When the Al_Ge-V_O associate in α-quartz germanium(IV) oxide [P3121] (charge +1, atom: O with 3 Ge at 1.85 to 2.01 Å, 2.0 Å from the defect) is calculated with DFT-r2SCAN, the net Bader charge on O in the ground state is -1.27 e and the shift in the QTAIM atomic charge of O from its value in the defect-free crystal is -0.01 e.

We ran r2SCAN-D4/SMD//B3LYP-D4 with no outer waters on the aqueous conversion of [Sr(C6H4O2)(OH)(H2O)6]⁻ (distorted capped square antiprismatic, singlet, ligand bound by 2 phenolic O) to [Sr(C6H4O2)(OH)(H2O)4]⁻ (capped trigonal prismatic, singlet, ligand bound by 2 phenolic O) (balanced by liquid water; ligand, in any protonation state: catecholate) (remark: not checked against measurements) and found that its ΔG⦵ at 25 °C is 15.4 kJ mol⁻¹.